Computed values

We ran DD-r2SCAN + one-dimensional multiphonon theory with HSE06 coupling on a substitutional Mn impurity at the Al site in alpha-Al$_{2}$O$_{3}$ (net spin moment: 3 μB for charge +1, 4 μB for charge 0) (remark: depends on where the coupling is taken; such values missed their lab check badly, and real capture can be far faster) and found that its σ$_{p}$ (direct multiphonon, 300 K, q = 0) is 4.3e-22 cm².

We ran HSE06 + one-dimensional multiphonon theory on a N vacancy neighboring a substitutional Hf impurity at the Si site in β-Si$_{3}$N$_{4}$ [P6$_{3}$/m] (3-fold Si-coordinated N site, mean distance 1.73 Å, total magnetic moment 0 μB for q = -1 and 1 μB for q = -2, metastable configuration for q = -2) (remark: other routes probably dominate; such values missed their lab check badly, and real capture can be far faster) and found that its electron trapping cross-section at 300 K, direct multiphonon mechanism, trap charge -1 before capture is 2.2e-21 cm², its electron trapping cross-section at 150 K, direct multiphonon mechanism, trap charge -1 before capture is 3.4e-22 cm², its electron trapping cross-section at 450 K, direct multiphonon mechanism, trap charge -1 before capture is 5.1e-21 cm², its electron capture coefficient C$_{n}$ at 300 K by direct multiphonon capture, initial charge state -1 is 3.1e-14 cm³/s and its activation energy of the electron capture cross-section near 300 K, charge state -1 is 0.06 eV.

When C on O's site in hexagonal La2O3 [P-3m1] (net spin 0 μB at charge +6 and 1 μB at charge +5, in a metastable form at charge +5) is calculated with HISS + one-dimensional multiphonon theory with HSE06 coupling (remark: it has rearranged away from the named sites; one charge is never the lowest (negative U); an unsure charge correction; one vibration describes it poorly; from an extrapolated curve; other routes probably dominate; such values missed their lab check badly, and real capture can be far faster), the electron trapping cross-section at 300 K, direct multiphonon mechanism, trap charge +6 before capture is 8.7e-18 cm².

When interstitial H in c-BN (overall spin moment 1 μB when the defect charge is 0, 0 μB when it is -1, metastable arrangement when it is 0) is calculated with HSE06 + one-dimensional multiphonon theory (remark: from an extrapolated curve; other routes probably dominate; such values missed their lab check badly, and real capture can be far faster), the σ$_{p}$ (direct multiphonon, 300 K, q = -1) is 1e-18 cm², the σ$_{p}$ (direct multiphonon, 150 K, q = -1) is 1.8e-18 cm², the σ$_{p}$ (direct multiphonon, 450 K, q = -1) is 1e-18 cm², the nonradiative hole capture coefficient at 300 K, direct multiphonon emission, for a centre initially in charge state -1 is 1.2e-11 cm³/s and the E$_{a}$ of the hole-capture cross-section σ$_{p}$(T) around 300 K (initial charge state q = -1) is -0.01 eV.

When interstitial Ta in wurtzite GaN (net spin moment: 0 μB for charge +5, 1 μB for charge +4) is calculated with HISS + one-dimensional multiphonon theory with HSE06 coupling (remark: the same atoms are lower as another defect; an unsure charge correction; other routes probably dominate; the repulsion is overstated; such values missed their lab check badly, and real capture can be far faster), the σ$_{p}$ (direct multiphonon, 300 K, q = +4) is 4.9e-24 cm².

We ran DD-r2SCAN + one-dimensional multiphonon theory with HSE06 coupling on a substitutional La impurity at the Hf site in HfO$_{2}$ [Pca2$_{1}$] (net spin moment: 1 μB for charge 0, 0 μB for charge -1) (remark: the same atoms are lower as another defect; from an extrapolated curve; near or past the s-wave limit, so it only shows fast capture; such values missed their lab check badly, and real capture can be far faster) and found that its σ$_{p}$ (direct multiphonon, 300 K, q = -1) is 3.1e-13 cm².

When a substitutional N impurity at the O site neighboring a substitutional Mg impurity at the Zn site in InGaZnO$_{4}$ [P2/m] (ordered cation arrangement, O site bonded to 2 Ga and 2 Zn at 2.03 Å on average, net magnetization 1 μB (q = 0), 0 μB (q = -1)) is calculated with HISS + one-dimensional multiphonon theory with HSE06 coupling (remark: the pair isn't bound at some charges; such values missed their lab check badly, and real capture can be far faster), the electron trapping cross-section at 300 K, direct multiphonon mechanism, trap charge 0 before capture is 3.2e-15 cm².

We ran HISS + one-dimensional multiphonon theory with HSE06 coupling on Be on Ga's site next to a vacancy of As in zinc-blende GaAs [F-43m] (net spin 0 μB at charge 0 and 1 μB at charge -1, in a metastable form at charge 0) (remark: one charge is never the lowest (negative U); such values missed their lab check badly, and real capture can be far faster) and found that its electron trapping cross-section at 300 K, direct multiphonon mechanism, trap charge 0 before capture is 2.3e-15 cm².

We ran r2SCAN + one-dimensional multiphonon theory with HSE06 coupling on a substitutional Ag impurity at the In site in c-In$_{2}$O$_{3}$ (In site surrounded by 6 O atoms averaging 2.19 Å away, m$_{tot}$(q = 0) = 0 μB, m$_{tot}$(q = -1) = 1 μB) (remark: the host also self-traps holes; other routes probably dominate; such values missed their lab check badly, and real capture can be far faster) and found that its σ$_{p}$ (direct multiphonon, 300 K, q = -1) is 6e-16 cm².

We ran HSE06 + one-dimensional multiphonon theory on interstitial Li neighboring substitutional Au in diamond cubic Si [Fd-3m] (net spin moment: 1 μB for charge -1, 0 μB for charge -2) (remark: the carrier changes its orbital on the way; such values missed their lab check badly, and real capture can be far faster) and found that its electron trapping cross-section at 300 K, direct multiphonon mechanism, trap charge -1 before capture is 1.3e-17 cm², its electron trapping cross-section at 150 K, direct multiphonon mechanism, trap charge -1 before capture is 4e-18 cm², its electron trapping cross-section at 450 K, direct multiphonon mechanism, trap charge -1 before capture is 1.8e-17 cm², its electron capture coefficient C$_{n}$ at 300 K by direct multiphonon capture, initial charge state -1 is 2.6e-10 cm³/s and its activation energy of the electron capture cross-section near 300 K, charge state -1 is 0.03 eV.

When interstitial N in HfZrO$_{4}$ [Pc] (overall spin moment 1 μB when the defect charge is +4, 0 μB when it is +3, metastable arrangement when it is +4) is calculated with HISS + one-dimensional multiphonon theory with HSE06 coupling (remark: one charge is never the lowest (negative U); the host also self-traps holes; the repulsion is overstated; such values missed their lab check badly, and real capture can be far faster), the σ$_{p}$ (direct multiphonon, 300 K, q = +3) is 3.2e-20 cm².

When Sb on In's site in zinc-blende InP [F-43m] (net spin 1 μB at charge +1 and 0 μB at charge 0) is calculated with HSE06 + one-dimensional multiphonon theory (remark: such values missed their lab check badly, and real capture can be far faster), the electron trapping cross-section at 300 K, direct multiphonon mechanism, trap charge +1 before capture is 3.2e-13 cm², the electron trapping cross-section at 150 K, direct multiphonon mechanism, trap charge +1 before capture is 7.9e-13 cm², the electron trapping cross-section at 450 K, direct multiphonon mechanism, trap charge +1 before capture is 1.8e-13 cm², the electron capture coefficient C$_{n}$ at 300 K by direct multiphonon capture, initial charge state +1 is 1.3e-05 cm³/s and the activation energy of the electron capture cross-section near 300 K, charge state +1 is -0.04 eV.